An O atom (bonded to 3 In; 3.24 Å from the defect) at interstitial H (charge +1; as a hydroxyl; nearest metals In at 2.6 Å, In at 2.6 Å, In at 2.8 Å, Ga at 3.3 Å and In at 3.3 Å) in amorphous InGaZnO4 was studied in r2SCAN (remark: not checked against measurements; a learned potential made the glass; without the cell's charged background, about 0.2 eV higher per unit of positive charge; with the core hole its sign may differ), where its O 1s BE shift (initial state only) vs. mean O BE of the defect-free film equals -0.34 eV and its initial-state O 1s core-level binding energy shift relative to the same atom in the defect-free structure equals 0.09 eV.